[DFT (PBE)] cubic ordered Cs0.25Rb0.75Cl in Im-3m (remark: doubtful: it includes the strain energy of another functional's geometry): enthalpy of mixing ΔH_mix from the Pm-3m end members RbCl and CsCl = 6.934 meV/atom